DFT results

Task: estimate the GGA-PBE result for Ag₂ReTcO₈ (#82) (remark: doubtful).
Answer: unit-cell parameter c 11.60 angstrom and mean separation ⟨d⟩ between rhenium and its 4 closest neighbors 1.749 angstrom

Q: What does GGA-PBEsol give for vanadium replacing Mo in WMoO₆ (#103) (1 in every 4 substituted) (remark: doubtful)?
A: The unit-cell parameter c is 7.928 angstrom.